compound & space group & case & theory & mixing energy [meV/atom] & interaction parameter [eV per shared site] & density [g/cm³] & volume above Vegard's law [%] \\
\hline
Ti0.75Mn0.25B2 & P6/mmm & random alloy & r²SCAN & 41.4 & 0.662 & 4.68 & 0.9 \\
CuAl$_{0.5}$Ga$_{0.5}$Te$_{2}$ & I-42d & random solid solution & r²SCAN+rVV10 & 0.5 & 0.008 & 5.65 & 0.0 \\